With r2SCAN, we obtain for CsHO5Si2 (Pnma) a nearest-neighbour bond length d(H–O) of 1.20 angstrom, a nearest-neighbour bond length d(Si–O) of 1.59 angstrom and a nearest-neighbour bond length d(Cs–O) of 3.07 angstrom.